According to r2SCAN meta-GGA, a (131)-oriented surface of Tl2In [#65] has a vacuum work function of 3.73 eV. According to r2SCAN meta-GGA, a (2-1-11)-oriented surface of Hf6CN2 [#162] has a surface energy per unit area of 1.87 J/m^2. According to r2SCAN meta-GGA, Pb5Zr3Ti2O15 [Cm] has a magnetization M of 0.00 μB/atom. At the r2SCAN meta-GGA level, a (120)-oriented surface of Tl2Cu2SnTe4 [#42] shows a surface energy per unit area of 0.23 J/m^2. Experimentally, CaAl2O4 (P21/c) has a formation enthalpy of -2326.3 kJ/mol (298.15 K). According to r2SCANh, CaAl2O4 [#4] has a ΔEf of -3.33 eV per atom. At the Boltzmann equation in r2SCAN level, YAlTeO6 [#163] shows a Wigner coherence term as a fraction of the total lattice thermal conductivity at room temperature (r2SCAN, Boltzmann transport) of 2.75 %, a κL anisotropy (max/min) at room temperature from the r²SCAN phonon BTE of 1.27, a lowest principal lattice thermal conductivity at room temperature from the phonon Boltzmann equation with r2SCAN force constants of 9.92 W/(m K), an average phonon broadening relative to mode frequency at room temperature from the BTE with the r2SCAN functional of 0.90 % and a Tr(κL)/3 (r2SCAN, T = 300 K) of 11.7 W/(m K). According to HSE06 hybrid DFT, spinel ZnIn2O4 [Fd-3m] (temperature: 300) has a lattice thermal conductivity (LTC) along the highest-LTC direction, HSE06-BTE, 300 K of 17.09 W/(m K), an orientation-averaged phonon thermal conductivity at room temperature excluding phonon-isotope scattering (BTE with the HSE06 hybrid functional) of 17.26 W/(m K), a relative contribution of four-phonon processes to the scattering of heat-carrying modes at room temperature, from the Boltzmann transport equation with HSE06 of 5.0 %, a Λ at κ_cum/κL = 0.5 (HSE06 phonon BTE, 300 K) of 111.6 nm, a lattice thermal conductivity along the a axis at room temperature from the Boltzmann transport equation with HSE06 of 17.09 W/(m K) and a HSE06-BTE κl ∥ b at room temperature of 17.09 W/(m K). According to r2SCAN meta-GGA, HoNiC2 [#38] has a density of 8.67 g/cc, an energy above the lowest-energy combination of other phases of -72 meV/atom and a density of states at the Fermi energy of 0.25 per eV per atom. At the r2SCAN meta-GGA level, SrPdCu [Pnma] shows a mean atomic volume of 21.2 Å^3/atom. According to r2SCAN meta-GGA, double perovskite Ca2MnReO6 has a bulk modulus B of 130 GPa. At the B3LYP level, Ti2SiO6 [#162] shows a mean atomic volume of 9.3 Å^3/atom. At the r2SCAN meta-GGA level, NaCuO [#139] (temperature: 300, carriers: holes, doping: 19) shows a longitudinal (P-wave) modulus fed into AMSET of 85 GPa. At the Boltzmann equation in the hybrid HSE06 level, Mg2VN3 [#36] (temperature: 300) shows an orientationally averaged κph at room temperature from the BTE with HSE06 force constants of 33.88 W/(m K), a smallest principal value of the HSE06 BTE lattice thermal conductivity tensor at room temperature of 29.67 W/(m K), a ratio of κL along the most conductive direction to that along the least conductive at room temperature (Boltzmann transport, HSE06) of 1.23, a mode-averaged relative phonon linewidth ⟨Γ/ω⟩ (HSE06 + BTE, 300 K) of 0.78 % and a HSE06 BTE fraction of phonon thermal conductivity arising from intermode tunneling at room temperature of 1.03 %. According to Boltzmann transport at a constant relaxation time (r2SCAN's bands fitted to HSE06's, with spin-orbit coupling), Sr5Bi2Te2S6 [#164] (temperature: 600, bands: hse06, doping: 19) has a Seebeck coefficient at 600 K and a hole concentration of 10¹⁹ cm⁻³ in the constant relaxation time approximation of 342 uV/K, a conductivity effective mass m*c for 10¹⁹ cm⁻³ p-type doping at 600 K of 1.72 mₑ, a complexity factor at 600 K under 10¹⁹ cm⁻³ hole doping of 0.3, a maximum p-type power factor at 600 K (τ = 10 fs) of 3.5 μW/(cm K²), a doping-optimized p-type power factor along the most favorable axis at 600 K for a 10 fs scattering time of 5.2 μW/(cm K²) and a ratio of the maximum p-type power factor along the best axis to the worst-axis power factor at the same carrier concentration and 600 K of 1000. At the r2SCAN meta-GGA level, Sr2Au6Zn3 [#167] shows a density of 11.45 g/cc, an energy above the lowest-energy combination of other phases of -29 meV/atom, a cohesive energy Ec of 3.19 eV per atom and a density of states at the Fermi energy of 0.33 per eV per atom. According to AMSET without the carriers' screening of phonons (r2SCAN's bands fitted to HSE06's, with spin-orbit coupling), In2SiTe [I-42d] has a relative contribution of polar optical phonons to hole scattering in the pure crystal at 900 K of 89 %, an AMSET p-type PF_best/PF_worst at 900 K and the optimal doping for the best axis of 1.1, a (S²σ)_max for hole doping along the highest-PF axis (AMSET, T = 900 K) of 33.8 μW/(cm K²), an AMSET electrical conductivity at 900 K for a hole concentration of 10¹⁹ cm⁻³ of 60 S/cm and a hole mobility at p = 10¹⁹ cm⁻³ and 900 K (AMSET) of 38 cm² V⁻¹ s⁻¹.